Mn3NbFe2 in P4/mmm, #123 by SevenNet-0 (machine-learned potential) (remark: doubtful: it relaxed to a cell whose proportions differ from the given one's by over 8%) => wavenumber of the lowest-lying optical phonon at the Brillouin zone centre (negative if imaginary) 108.6 cm-1
In4Sb in P-3m1, #164 by PET-MAD-S 1.6 (machine-learned potential) => wavenumber of the lowest-lying optical phonon at the Brillouin zone centre (negative if imaginary) -26.45 cm-1
CsRhSe2 in R-3m, #166 by MACE-MPA-0 (machine-learned potential) => wavenumber of the lowest-lying optical phonon at the Brillouin zone centre (negative if imaginary) 56.77 cm-1
Pb2SnZnTe4 in P4/mmm, #123 by PET-MAD-S 1.6 (machine-learned potential) => wavenumber of the lowest-lying optical phonon at the Brillouin zone centre (negative if imaginary) -100.7 cm-1
C16H10O4S10 in P-1, #2 by HSE06+D3(BJ) => wavenumber of the lowest-lying optical phonon at the Brillouin zone centre (negative if imaginary) 28.38 cm-1
CaMgCu4O6 in Pmm2 by PET-OMat-S (machine-learned potential) => wavenumber of the lowest-lying optical phonon at the Brillouin zone centre (negative if imaginary) 79.17 cm-1
Ge2Pb7C3 in Cm, #8 by PET-MAD-S 1.6 (machine-learned potential) => wavenumber of the lowest-lying optical phonon at the Brillouin zone centre (negative if imaginary) 25.61 cm-1
Zr2Co3NiSi4 in C222, #21 by PET-OMat-S (machine-learned potential) => wavenumber of the lowest-lying optical phonon at the Brillouin zone centre (negative if imaginary) 94.25 cm-1
K2PdO2 in Cmc21 by MACE-MPA-0 (machine-learned potential) => wavenumber of the lowest-lying optical phonon at the Brillouin zone centre (negative if imaginary) 20.07 cm-1
Ti4RhCu in Cmmm, #65 by PET-MAD-S 1.6 (machine-learned potential) => wavenumber of the lowest-lying optical phonon at the Brillouin zone centre (negative if imaginary) 85.11 cm-1
Zr6SiP2 in P-62m, #189 by HSE06 hybrid DFT => wavenumber of the lowest-lying optical phonon at the Brillouin zone centre (negative if imaginary) 127.9 cm-1
Al3PBi2 in P4/mmm by PET-MAD-S 1.6 (machine-learned potential) => wavenumber of the lowest-lying optical phonon at the Brillouin zone centre (negative if imaginary) -63.94 cm-1
C12H4F4Cl2O2 in P-1, at 4 GPa by rVV10 => wavenumber of the lowest-lying optical phonon at the Brillouin zone centre (negative if imaginary) 61.02 cm-1
Tl2BiSbO8 in Immm, #71 by MACE-MPA-0 (machine-learned potential) => wavenumber of the lowest-lying optical phonon at the Brillouin zone centre (negative if imaginary) 52.91 cm-1
SrSiNbVO8 in P3, #143 by PET-OMat-S (machine-learned potential) => wavenumber of the lowest-lying optical phonon at the Brillouin zone centre (negative if imaginary) -40.18 cm-1
Ge13C3 in R3m by PET-MAD-S 1.6 (machine-learned potential) => wavenumber of the lowest-lying optical phonon at the Brillouin zone centre (negative if imaginary) 33.57 cm-1
YMn2Ga2 in P4/nmm, #129 by SevenNet-0 (machine-learned potential) => wavenumber of the lowest-lying optical phonon at the Brillouin zone centre (negative if imaginary) 47.02 cm-1
Fe5Co2Pt in I-4m2, #119 by MACE-MPA-0 (machine-learned potential) => wavenumber of the lowest-lying optical phonon at the Brillouin zone centre (negative if imaginary) 111.1 cm-1
Sc3Au2Zn4 in C2/m, #12 by SevenNet-0 (machine-learned potential) => wavenumber of the lowest-lying optical phonon at the Brillouin zone centre (negative if imaginary) 30.71 cm-1
HfTiNi2Ge4 in P4mm, #99 by HSE06 hybrid DFT => wavenumber of the lowest-lying optical phonon at the Brillouin zone centre (negative if imaginary) 89.22 cm-1
YAgMo2O8 in P-3m1 by DFT (PBEsol) => wavenumber of the lowest-lying optical phonon at the Brillouin zone centre (negative if imaginary) -46.76 cm-1, mean electronic dielectric constant ε_∞ 3.777, zero-frequency electronic refractive index (directional average) 1.943, birefringence (n_e − n_o) -0.174
MnCo3 in P-6m2, #187 by PET-OMat-S (machine-learned potential) => wavenumber of the lowest-lying optical phonon at the Brillouin zone centre (negative if imaginary) 120.3 cm-1
Cd4S2SeTe in P3m1, #156, -2% strain applied along the [0001] axis by DFT (PBEsol) => wavenumber of the lowest-lying optical phonon at the Brillouin zone centre (negative if imaginary) 23.63 cm-1
Hf2Ti4PtSb in Pm, #6 by PET-OMat-S (machine-learned potential) => wavenumber of the lowest-lying optical phonon at the Brillouin zone centre (negative if imaginary) 82.66 cm-1